First-principles data

Compound & System & Functional & Remark & Lower limit of log_10[R_uptake(Ru(0001))/R_uptake(SiO₂)] at 150 °C & Lower limit of log_10[R_uptake(Ru(0001))/R_uptake(SiO₂)] at 250 °C & Lower limit of log_10[R_uptake(Ru(0001))/R_uptake(SiO₂)] at 350 °C & Upper limit of the log10 uptake-rate ratio Ru(0001)/SiO₂ at 150 °C & Upper limit of the log10 uptake-rate ratio Ru(0001)/SiO₂ at 250 °C & Upper limit of the log10 uptake-rate ratio Ru(0001)/SiO₂ at 350 °C \\
\hline
bare Ru(0001) versus amorphous SiO2 with 4.1 OH per nm² & initial uptake of RuO4 after the inhibitor benzotriazole (100 Pa; a layer with a one-molecule gap in each cell wherever it stays), precursor at 10 Pa & transition-state theory on optB88-vdW//r²SCAN+rVV10 (no better than guessing on published processes) & r2SCAN+rVV10 missed its lab check on sticking probabilities; first steps on ideal surfaces, not a film's selectivity; one patch of a glass that a learned potential made; the limits are for a further step that takes 1 s or no time; the slab has a lower form; this approach missed its lab check on selectivity; uptake on Ru(0001) may be too high; uptake on SiO2 is rough & 10.1 & 6.3 & 5.8 & 22.2 & 10.5 & 11.4 \\